- CsPbClI<sub>2</sub> [Pmmm], pressurized to 3 GPa: WC electron effective mass m* 0.28 m₀
- BaNi<sub>2</sub>GeAs [Cm]: LAK (remark: doubtful: it includes the strain energy of another functional's geometry) total energy with respect to the C2/m configuration with 44% unlike-atom pairs -2.169 meV/atom
- strontium scandium hafnium oxide (SrSc<sub>2</sub>HfO<sub>6</sub>) [R32]: HSE06 calculated VBM–CBM gap 4.47 eV
- BaNCTeCl [P2<sub>1</sub>/m]: PBEsol calculated direct gap E<sub>g</sub>,dir 2.654 eV
- ordered Sc<sub>0.5</sub>Al<sub>0.5</sub>N [P4/mmm], under biaxial strain of +1.6% in the (110) plane, other dimensions fixed: PBE calculated VBM–CBM gap 0.78 eV
- Na2BiNbO6 [R3]: PBEsol density ρ 5.904 g/cm^3, average nearest-neighbor distance ⟨d<sub>NN</sub>⟩ 2.057 Å, a 5.588 Å, ⟨d⟩ from the Bi site to its 6 NNs 2.101 Å
- copper(I) tetrathiomolybdate, freestanding sheet: HSEsol calculated VBM–CBM gap 2.16 eV
- thortveitite-type indium pyrosilicate: r2SCAN lowest zone-centre optic mode frequency (negative when imaginary) 109.9 cm-1
- magnesium indium aluminum oxide (MgInAlO<sub>4</sub>) [Imma]: PBEsol electron effective mass m* 0.30 m₀
- Ga6P3As2Sb [Cm]: MACE-MPA-0+D3(BJ) (machine-learned potential) (remark: without LO-TO splitting) top zone-centre optical mode 355 cm-1
- indium gallium carbide (InGa<sub>3</sub>C<sub>3</sub>) [P-6m2]: PBEsol (remark: doubtful) volume per atom 13.9 A^3/atom
- intermetallic Ba<sub>7</sub>V<sub>6</sub>Al<sub>7</sub> [P-3m1]: PBE volume per atom 27.6 A^3/atom
- manganese tin titanium oxide (Mn<sub>2</sub>SnTiO<sub>6</sub>) [R3]: LDA density ρ 5.818 g/cm^3, average nearest-neighbor distance ⟨d<sub>NN</sub>⟩ 1.975 Å, a 5.163 Å, unit cell dimension c 13.81 Å, ⟨d⟩ from the Sn site to its 6 NNs 2.073 Å
- intermetallic MnFePtNi [Pmm2], (010) biaxial strain, ε = +3%: RPBE (remark: doubtful) calculated VBM–CBM gap 0.00 eV
- 2H-WSe2 [P63/mmc], +2% biaxial strain in the (0001) plane: PBE+D3(BJ) ε<sub>zz</sub> (z normal to the (0001) plane) -0.747 %
- In<sub>2</sub>Ga<sub>2</sub>Se<sub>3</sub>Te [P3m1]: PBE+D3(BJ) a 3.976 Å, unit cell dimension c 16.55 Å, density ρ 5.377 g/cm^3, average nearest-neighbor distance ⟨d<sub>NN</sub>⟩ 2.612 Å
- La2AlGaO6 [R-3], at 10 GPa: PBE calculated direct gap E<sub>g</sub>,dir 4.409 eV
- HfZr3O8 [P-42m], +2% biaxial strain in the (001) plane: PBEsol total (electronic + ionic) dielectric constant 178.0
- titanium niobium nitride (TiNbN<sub>2</sub>) [Pmm2]: SevenNet-l3i5 (machine-learned potential) lowest zone-centre optic mode frequency (negative when imaginary) 167.2 cm-1
- ordered MnS<sub>0.5</sub>Te<sub>0.5</sub> [P2<sub>1</sub>/m], uniaxial strain ε = -2.4% along [001]: PBE volume per atom 19.9 A^3/atom
- Sn3STe2 [I4/mmm]: PBEsol volume per atom 28.7 A^3/atom
- delta-tungsten mononitride [P-6m2]: PBE (remark: without LO-TO splitting) top zone-centre optical mode 465 cm-1
- rock-salt scandium(III) nitride [Fm-3m], uniaxially strained by +3% along [001], zero transverse strain: RPBE strain energy 10.15 meV/atom, uniaxial stress (tension positive) 8.724 GPa
- strontium hafnium tin nitride (Sr<sub>2</sub>HfSnN<sub>4</sub>) [C2/m]: SevenNet-l3i5 (machine-learned potential) lowest zone-centre optic mode frequency (negative when imaginary) -37.77 cm-1
- BC<sub>2</sub>N [P222<sub>1</sub>], pressurized to 2 GPa: PBE lowest zone-centre optic mode frequency (negative when imaginary) 689.1 cm-1, mean clamped-ion dielectric constant 5.644
- TiPtP<sub>2</sub>Cl<sub>2</sub> [P2/m]: r2SCAN density ρ 5.239 g/cm^3, average nearest-neighbor distance ⟨d<sub>NN</sub>⟩ 2.303 Å, a 5.738 Å, b lattice parameter 3.772 Å, unit cell dimension c 6.183 Å, lattice parameter β (conventional cell) 117.1 degrees
- scandium ruthenium germanide (ScRuGe) [P-62m]: rSCAN average DOS within approximately ±0.2 eV of the Fermi level 0.264 states/eV per atom
- cristobalite-like boron orthophosphate: LDA (remark: doubtful) hole effective mass m<sub>h</sub>* harmonically averaged over directions 3.493 m₀
- ordered Mg<sub>0.5</sub>Zn<sub>0.5</sub>O [Pmc2<sub>1</sub>], uniaxial strain ε = +1% along [100]: r2SCAN+D3(BJ)-ATM calculated VBM–CBM gap 2.67 eV; vs observed: Mg0.5Zn0.5O (alloy): band gap 4.5 eV (film)
- Ga<sub>3</sub>Al<sub>3</sub>PAs<sub>5</sub> [P3m1]: LDA volume per atom 21.9 A^3/atom
- ZrTiN2 [R-3m], +1% biaxial strain in the (0001) plane: LDA a 3.119 Å, unit cell dimension c 14.95 Å, density ρ 6.610 g/cm^3, average nearest-neighbor distance ⟨d<sub>NN</sub>⟩ 2.167 Å, minimum first-shell distance around Ti 2.143 Å, d<sub>max</sub> from Ti to its first coordination shell 2.143 Å
- magnesium cadmium zinc telluride (Mg<sub>2</sub>CdZnTe<sub>4</sub>) [Pm]: MACE-MPA-0 (machine-learned potential) volume per atom 34.0 A^3/atom